Computed values

| Formula | Case | Theory | Remark | Result |
|---|---|---|---|---|
| (101)-oriented alpha-cristobalite SiO2 with 4.9 Q3 Si-OH surface sites per nm² | band of the rock of CH2 bonded to C and O (the highest in wavenumber of 3 such; one mode per cell) at the reacting site after the step O-HfCl3* + glycol → O-HfCl2(OCH2CH2OH)* + HCl (earlier: HfCl4 binds at O-H and loses Cl as HCl), cell area 1.6 nm² | PBEsol | such values missed their lab check in r2SCAN+rVV10; another conformer than in r2SCAN+rVV10; the product may have lower forms | harmonic wavenumber 1093 cm-1 |
| hydroxylated monoclinic HfO2(-111) with terminal and bridging OH densities of 2.3 and 2.3 nm⁻² respectively | band of the Hf-O stretch of OH bonded to two Hf (mixed with the antisymmetric Hf-O stretch of O bonded to three Hf and Mo; one mode per cell) at the reacting site after the step O-H* + MoF6 → O-MoF5* + HF, cell area 1.3 nm² | PBEsol | such values missed their lab check in r2SCAN+rVV10; other bonds also changed, which the equation doesn't show; the product may have lower forms; less sure, as it couples to atoms that were held | harmonic wavenumber 572 cm-1 |
| otherwise hydrogen-covered silicon (110) face | band of the bend of SiH bonded to Ge and two Si (2 modes per cell) beside the reacting site before the step SiH2Cl2(g) → SiH2Cl* + Cl* (at two bonded surface atoms (bare Ge and bare Ge)), cell area 1.3 nm² | r²SCAN+rVV10 | - | mean harmonic wavenumber weighted by IR intensity 614 cm-1; ω_harm (D in place of H) 454 cm-1 |